Within r2SCAN with HSE06 band edges, an interstitial Si atom in hexagonal lanthanum(III) oxide [P-3m1] (dopant-favourable growth limit, μ_Si − μ_Si(elemental) = -0.27 eV) (remark: a lower state may be missing; an unsure finite-size correction; not checked against measurements) is found to have a formation energy (charge +4, Fermi level at VBM) of -10.09 eV and a formation energy (EF = Eg/2) of 0.48 eV.